Computed values

| Formula | Space group | Method | (1/ρ)(dρ/dT) at 300 K [% per K] | Volume resistivity at 77 K [μΩ cm] | ρ_wire (8 nm, 300 K, best of three axes) [μΩ cm] | Current-weighted electron mean free path at 300 K [nm] | Drude momentum relaxation time at 300 K [fs] | Carrier thermal conductivity at 300 K according to the Wiedemann–Franz law [W/(m·K)] |
|---|---|---|---|---|---|---|---|---|
| monoclinic CaPdSi | P2₁/c, no. 14 | DFT (r2SCAN) | 0.36 | 11 | 84 | 4.8 | 8.6 | 11 |
| tetragonal Ag₃Sn | I4/mmm, no. 139 | DFT (r2SCAN) | 0.34 | 2.2 | 22 | 12 | 9.5 | 71 |
| hexagonal ErPdAl | P6̄2m, no. 189 | DFT (r2SCAN) | 0.35 | 5.8 | 23 | 4.6 | 7.9 | 24 |
| monoclinic ordered TiGe₀.₇₅Si₀.₂₅ | P2₁/m, no. 11 | DFT (r2SCAN) | 0.39 | 3.1 | 74 | 14 | 39 | 24 |
| HfAsS | Immm | PBEsol + spin-orbit coupling | 0.37 | 12 | 61 | 12 | 23 | 9.0 |
| cubic Mg₄Rh₇As₆ | Im3̄m, no. 229 | DFT (r2SCAN) | 0.36 | 9.2 | 87 | 4.9 | 12 | 12 |
| orthorhombic tungsten digermanide | Pnma, no. 62 | PBEsol + spin-orbit coupling | 0.38 | 6.0 | 87 | 15 | 44 | 16 |
| hexagonal MgNi₃B₂ | P6₄22, no. 181 | DFT (r2SCAN) | 0.43 | 3.3 | 43 | 15 | 49 | 22 |
| tetragonal Nb₂Si | I4/mcm, no. 140 | DFT (r2SCAN) | 0.37 | 6.0 | 41 | 4.5 | 10 | 17 |
| tetragonal CaCoIrSi₂ | I4̄m2, no. 119 | DFT (r2SCAN) | 0.40 | 1.3 | 23 | 15 | 22 | 62 |
| orthorhombic ZrMoSi | Pnma, no. 62 | DFT (r2SCAN) | 0.39 | 4.5 | 54 | 5.9 | 14 | 18 |
| rhombohedral PtSnSi | R3̄m, no. 166 | PBEsol + spin-orbit coupling | 0.35 | 3.9 | 24 | 6.1 | 6.2 | 39 |
| 1T-RhTe2 | P-3m1 | DFT (r2SCAN) | 0.35 | 7.6 | 46 | 4.2 | 5.2 | 20 |
| hexagonal DyAuIn | P6̄2m, no. 189 | DFT (r2SCAN) | 0.34 | 8.8 | 22 | 7.2 | 11 | 18 |
| hexagonal Hf₆NiSb₂ | P6̄2m, no. 189 | PBEsol + spin-orbit coupling | 0.35 | 8.5 | 21 | 4.2 | 10 | 16 |
| hexagonal TbIr₃B₂ | P6/mmm, no. 191 | DFT (r2SCAN) | 0.36 | 9.8 | 34 | 4.5 | 5.3 | 15 |